Q: What does r²SCAN+rVV10 give for the CoSi2(001)/Pca2_1-Hf0.5Zr0.5O2(001)/CoSi2(001) junction in short circuit with Si termination of both electrodes (12 cation planes thick, ordered alloy, fluorite-type CoSi2 strained to fit the film, abrupt single-domain model, polarization counted from cubic fluorite, planes counted from the interface that the polarization points away from) (remark: not checked against measurements; the electrode is strained by up to 5.1%)?
A: The plane-resolved DOS at E = E_F in cation plane no. 1 is 0.051 per eV per cation, the plane-resolved DOS at E = E_F in cation plane no. 2 is 0.0059 per eV per cation, the plane-resolved DOS at E = E_F in cation plane no. 3 is 0.00021 per eV per cation, the plane-resolved DOS at E = E_F in cation plane no. 4 is 1.3e-05 per eV per cation, the plane-resolved DOS at E = E_F in cation plane no. 5 is 9e-07 per eV per cation and the plane-resolved DOS at E = E_F in cation plane no. 6 is 7e-08 per eV per cation.

Q: What does r²SCAN+rVV10 give for the Pt(111)/wz-Al0.67Sc0.33N(0001)/Pt(111) heterostructure under short-circuit conditions (8 cation planes thick, ordered alloy with zigzag chains of the rarer cation, at +2% biaxial strain, fcc Pt strained to fit the film, abrupt single-domain model, planes counted from the interface that the polarization points away from) (remark: not checked against measurements)?
A: The plane-resolved DOS at E = E_F in cation plane no. 1 is 0.022 per eV per cation, the plane-resolved DOS at E = E_F in cation plane no. 2 is 0.0051 per eV per cation, the plane-resolved DOS at E = E_F in cation plane no. 3 is 0.00058 per eV per cation, the plane-resolved DOS at E = E_F in cation plane no. 4 is 0.00019 per eV per cation, the plane-resolved DOS at E = E_F in cation plane no. 5 is 0.00038 per eV per cation and the plane-resolved DOS at E = E_F in cation plane no. 6 is 0.0013 per eV per cation.

Task: estimate the r²SCAN+rVV10 result for a shorted capacitor of wurtzite AlN (0001) between Ni-ended NiSi2(001) electrodes (8 cation planes thick, fluorite-type NiSi2 strained to fit the film, abrupt single-domain model, planes counted from the interface that the polarization points away from) (remark: not checked against measurements; an electrode reconstructed).
Answer: plane-resolved DOS at E = E_F in cation plane no. 1 0.0045 per eV per cation, plane-resolved DOS at E = E_F in cation plane no. 2 0.00056 per eV per cation, plane-resolved DOS at E = E_F in cation plane no. 3 5.6e-05 per eV per cation, plane-resolved DOS at E = E_F in cation plane no. 4 1.1e-05 per eV per cation, plane-resolved DOS at E = E_F in cation plane no. 5 4.6e-05 per eV per cation and plane-resolved DOS at E = E_F in cation plane no. 6 0.00041 per eV per cation

Task: estimate the r²SCAN+rVV10 result for a shorted thin-film capacitor of wurtzite-structured Al0.67Sc0.33N(0001) with Si-terminated NiSi2(111) as top and bottom electrodes (8 cation planes thick, ordered alloy with zigzag chains of the rarer cation, fluorite-type NiSi2 strained to fit the film, abrupt single-domain model, polarized from bottom to top, with one N moved from the film's outermost layer into the electrode at the bottom interface, one per 83 Å², neutral cell, planes counted from the interface that the polarization points away from) (remark: not checked against measurements; an electrode reconstructed; the defect is spread over several sites).
Answer: plane-resolved DOS at E = E_F in cation plane no. 1 0.034 per eV per cation, plane-resolved DOS at E = E_F in cation plane no. 2 0.0028 per eV per cation, plane-resolved DOS at E = E_F in cation plane no. 3 0.00032 per eV per cation, plane-resolved DOS at E = E_F in cation plane no. 4 4.5e-05 per eV per cation, plane-resolved DOS at E = E_F in cation plane no. 5 8e-05 per eV per cation and plane-resolved DOS at E = E_F in cation plane no. 6 0.00037 per eV per cation

Q: What does r²SCAN+rVV10 give for a shorted capacitor of tetragonal (P4mm) KNbO3 (001) between Ag(001) electrodes (17 cation planes thick, ending in KO, fcc Ag strained to fit the film, abrupt single-domain model, planes counted from the interface that the polarization points away from) (remark: not checked against measurements)?
A: The plane-resolved DOS at E = E_F in cation plane no. 1 is 0.0050 per eV per cation, the plane-resolved DOS at E = E_F in cation plane no. 2 is 0.0085 per eV per cation, the plane-resolved DOS at E = E_F in cation plane no. 3 is 0.0012 per eV per cation, the plane-resolved DOS at E = E_F in cation plane no. 4 is 0.0015 per eV per cation, the plane-resolved DOS at E = E_F in cation plane no. 5 is 0.00064 per eV per cation and the plane-resolved DOS at E = E_F in cation plane no. 6 is 0.00031 per eV per cation.

Q: What does r²SCAN+rVV10 give for a shorted capacitor of tetragonal (P4mm) BaTiO3 (001) between Ni-ended NiAl(001) electrodes (17 cation planes thick, ending in BaO, CsCl-type NiAl strained to fit the film, abrupt single-domain model, planes counted from the interface that the polarization points away from) (remark: not checked against measurements)?
A: The plane-resolved DOS at E = E_F in cation plane no. 1 is 0.052 per eV per cation, the plane-resolved DOS at E = E_F in cation plane no. 2 is 0.039 per eV per cation, the plane-resolved DOS at E = E_F in cation plane no. 3 is 0.00087 per eV per cation, the plane-resolved DOS at E = E_F in cation plane no. 4 is 0.0027 per eV per cation, the plane-resolved DOS at E = E_F in cation plane no. 5 is 2.8e-05 per eV per cation and the plane-resolved DOS at E = E_F in cation plane no. 6 is 0.00021 per eV per cation.

Task: estimate the r²SCAN+rVV10 result for a shorted capacitor of polar (Pca21) Hf0.5Zr0.5O2 (001) between Ti-ended TiN(111) electrodes (8 cation planes thick, ordered alloy, rock-salt TiN strained to fit the film, abrupt single-domain model, polarization counted from cubic fluorite, with 1/2 O added for each outermost cation at its top interface, polarized toward the top interface, planes counted from the interface that the polarization points away from) (remark: not checked against measurements).
Answer: plane-resolved DOS at E = E_F in cation plane no. 1 0.24 per eV per cation, plane-resolved DOS at E = E_F in cation plane no. 2 0.013 per eV per cation, plane-resolved DOS at E = E_F in cation plane no. 3 0.0019 per eV per cation, plane-resolved DOS at E = E_F in cation plane no. 4 0.00027 per eV per cation, plane-resolved DOS at E = E_F in cation plane no. 5 0.00048 per eV per cation and plane-resolved DOS at E = E_F in cation plane no. 6 0.0060 per eV per cation

Task: estimate the r²SCAN+rVV10 result for a shorted PbTiO3-based FeCAP (P4mm phase, (001) orientation) with Pt(001) electrodes (13 cation planes thick, ending in TiO2, fcc Pt strained to fit the film, abrupt single-domain model, planes counted from the interface that the polarization points away from) (remark: not checked against measurements).
Answer: plane-resolved DOS at E = E_F in cation plane no. 1 0.057 per eV per cation, plane-resolved DOS at E = E_F in cation plane no. 2 0.0047 per eV per cation, plane-resolved DOS at E = E_F in cation plane no. 3 0.0022 per eV per cation, plane-resolved DOS at E = E_F in cation plane no. 4 9.7e-05 per eV per cation, plane-resolved DOS at E = E_F in cation plane no. 5 6.1e-05 per eV per cation and plane-resolved DOS at E = E_F in cation plane no. 6 3.8e-06 per eV per cation

Q: What does r²SCAN+rVV10 give for a short-circuited SrIrO3/KNbO3/SrIrO3 (001) capacitor with a tetragonal P4mm film and SrO-terminated electrodes (17 cation planes thick, ending in NbO2, cubic perovskite SrIrO3 strained to fit the film, abrupt single-domain model, planes counted from the interface that the polarization points away from) (remark: not checked against measurements)?
A: The plane-resolved DOS at E = E_F in cation plane no. 1 is 0.013 per eV per cation, the plane-resolved DOS at E = E_F in cation plane no. 2 is 0.00034 per eV per cation, the plane-resolved DOS at E = E_F in cation plane no. 3 is 0.00062 per eV per cation, the plane-resolved DOS at E = E_F in cation plane no. 4 is 2.7e-05 per eV per cation, the plane-resolved DOS at E = E_F in cation plane no. 5 is 0.0033 per eV per cation and the plane-resolved DOS at E = E_F in cation plane no. 6 is 0.00016 per eV per cation.

Task: estimate the r²SCAN+rVV10 result for a shorted capacitor of polar (Pca21) Hf0.5Zr0.5O2 (111) between Ru(0001) electrodes (6 cation planes thick, ordered alloy, hcp Ru strained to fit the film, abrupt single-domain model, polarization counted from cubic fluorite, with Al in place of all the outermost cations and 1/2 O removed for each outermost cation at its top interface, polarized away from the top interface, planes counted from the interface that the polarization points away from) (remark: not checked against measurements).
Answer: plane-resolved DOS at E = E_F in cation plane no. 1 0.0088 per eV per cation, plane-resolved DOS at E = E_F in cation plane no. 2 0.0027 per eV per cation, plane-resolved DOS at E = E_F in cation plane no. 3 0.00016 per eV per cation, plane-resolved DOS at E = E_F in cation plane no. 4 0.00033 per eV per cation, plane-resolved DOS at E = E_F in cation plane no. 5 0.0061 per eV per cation and plane-resolved DOS at E = E_F in cation plane no. 6 0.12 per eV per cation

Q: What does r²SCAN+rVV10 give for a shorted capacitor of wurtzite Al0.67Sc0.33N (0001) on Ti-ended TiN(111) and under Ru(0001) (8 cation planes thick, ordered alloy with zigzag chains of the rarer cation, rock-salt TiN and hcp Ru strained to fit the film, abrupt single-domain model, polarized away from the top interface, planes counted from the interface that the polarization points away from) (remark: not checked against measurements; the bottom electrode is strained by up to 5.6%)?
A: The plane-resolved DOS at E = E_F in cation plane no. 1 is 0.023 per eV per cation, the plane-resolved DOS at E = E_F in cation plane no. 2 is 0.0022 per eV per cation, the plane-resolved DOS at E = E_F in cation plane no. 3 is 0.00033 per eV per cation, the plane-resolved DOS at E = E_F in cation plane no. 4 is 7.4e-05 per eV per cation, the plane-resolved DOS at E = E_F in cation plane no. 5 is 0.00025 per eV per cation and the plane-resolved DOS at E = E_F in cation plane no. 6 is 0.0010 per eV per cation.

Task: estimate the r²SCAN+rVV10 result for a shorted capacitor of polar (Pca21) Hf0.5Zr0.5O2 (001) between Ag(111) electrodes (8 cation planes thick, ordered alloy, fcc Ag strained to fit the film, abrupt single-domain model, polarization counted from cubic fluorite, planes counted from the interface that the polarization points away from) (remark: not checked against measurements).
Answer: plane-resolved DOS at E = E_F in cation plane no. 1 0.016 per eV per cation, plane-resolved DOS at E = E_F in cation plane no. 2 0.0012 per eV per cation, plane-resolved DOS at E = E_F in cation plane no. 3 7.6e-05 per eV per cation, plane-resolved DOS at E = E_F in cation plane no. 4 1.1e-05 per eV per cation, plane-resolved DOS at E = E_F in cation plane no. 5 4.4e-05 per eV per cation and plane-resolved DOS at E = E_F in cation plane no. 6 0.00051 per eV per cation

Q: What does r²SCAN+rVV10 give for a shorted capacitor of polar (Pca21) HfO2 (001) between N-ended TaN(111) electrodes (8 cation planes thick, rock-salt TaN strained to fit the film, abrupt single-domain model, polarization counted from cubic fluorite, planes counted from the interface that the polarization points away from) (remark: not checked against measurements; an electrode reconstructed)?
A: The plane-resolved DOS at E = E_F in cation plane no. 1 is 0.0017 per eV per cation, the plane-resolved DOS at E = E_F in cation plane no. 2 is 9.4e-05 per eV per cation, the plane-resolved DOS at E = E_F in cation plane no. 3 is 6.5e-06 per eV per cation, the plane-resolved DOS at E = E_F in cation plane no. 4 is 1.5e-06 per eV per cation, the plane-resolved DOS at E = E_F in cation plane no. 5 is 1.1e-05 per eV per cation and the plane-resolved DOS at E = E_F in cation plane no. 6 is 0.00016 per eV per cation.

Task: estimate the r²SCAN+rVV10 result for a short-circuited LaNiO3/KNbO3/LaNiO3 (001) capacitor with a tetragonal P4mm film and LaO-terminated electrodes (17 cation planes thick, ending in NbO2, cubic perovskite LaNiO3 strained to fit the film, abrupt single-domain model, planes counted from the interface that the polarization points away from) (remark: not checked against measurements).
Answer: plane-resolved DOS at E = E_F in cation plane no. 1 0.50 per eV per cation, plane-resolved DOS at E = E_F in cation plane no. 2 0.0036 per eV per cation, plane-resolved DOS at E = E_F in cation plane no. 3 0.13 per eV per cation, plane-resolved DOS at E = E_F in cation plane no. 4 0.0020 per eV per cation, plane-resolved DOS at E = E_F in cation plane no. 5 0.16 per eV per cation and plane-resolved DOS at E = E_F in cation plane no. 6 0.0030 per eV per cation

Q: What does r²SCAN+rVV10 give for the Al(111)/wz-Al0.67Sc0.33N(0001)/Al(111) heterostructure under short-circuit conditions (8 cation planes thick, ordered alloy with zigzag chains of the rarer cation, fcc Al strained to fit the film, abrupt single-domain model, with 1/3 F added for each outermost cation at its top interface, polarized toward the top interface, planes counted from the interface that the polarization points away from) (remark: not checked against measurements; an electrode reconstructed)?
A: The plane-resolved DOS at E = E_F in cation plane no. 1 is 0.031 per eV per cation, the plane-resolved DOS at E = E_F in cation plane no. 2 is 0.0031 per eV per cation, the plane-resolved DOS at E = E_F in cation plane no. 3 is 0.00054 per eV per cation, the plane-resolved DOS at E = E_F in cation plane no. 4 is 0.00012 per eV per cation, the plane-resolved DOS at E = E_F in cation plane no. 5 is 0.00013 per eV per cation and the plane-resolved DOS at E = E_F in cation plane no. 6 is 0.00053 per eV per cation.

Q: What does r²SCAN+rVV10 give for a shorted MIM capacitor with a wurtzite AlN(0001) layer and SrIrO3(001) electrodes (IrO2 termination) (8 cation planes thick, cubic perovskite SrIrO3 strained to fit the film, single domain, planes counted from the interface that the polarization points away from) (remark: not checked against measurements; an electrode reconstructed; an interface reacted)?
A: The plane-resolved DOS at E = E_F in cation plane no. 1 is 0.0030 per eV per cation, the plane-resolved DOS at E = E_F in cation plane no. 2 is 0.00034 per eV per cation, the plane-resolved DOS at E = E_F in cation plane no. 3 is 3.9e-05 per eV per cation, the plane-resolved DOS at E = E_F in cation plane no. 4 is 5.3e-06 per eV per cation, the plane-resolved DOS at E = E_F in cation plane no. 5 is 6.4e-06 per eV per cation and the plane-resolved DOS at E = E_F in cation plane no. 6 is 6.2e-05 per eV per cation.